First-principles data

r2SCAN molecular dynamics gives a recoiling O atom in InGaZnO4 (layered, Ga/Zn-ordered structure, axes b < a < c, bonded to 1 Ga and 3 In, 182-atom cell at 0 K, kicked along [1 -0.25 -0.31], 65° from pointing at a bonded neighbour, on a line that passes 0.7 Å from the O atom 4.5 Å ahead, one trajectory after a recoil of 13.1 eV) a number of vacant Ga sites left of 0.00, a number of vacant In sites left of 0.00, a number of vacant O sites left of 1, a number of vacant Zn sites left of 0.00, a number of atoms left out of place (interstitial, shifted or on another element's site) of 2 and a number of atoms that took a like atom's site of 0.00.